DFT results

Compound; Case; Functional; IAO partial charge of Te [e]; IAO-based charge of coordinated L-(+)-tartrate [e]; Average intrinsic atomic orbital (IAO) charge per OH ligand [e]; Partial charge on the most positive H atom from intrinsic atomic orbital analysis [e]
Te(C4H2O6)(OH)4²⁻ (aq); "octahedral, singlet, ligand bound by 2 alcohol O; ligand, in any protonation state: L-tartrate"; ωB97M-V/SMD//B3LYP-D4 with no outer waters; 2.77; -2.74; -0.51; 0.416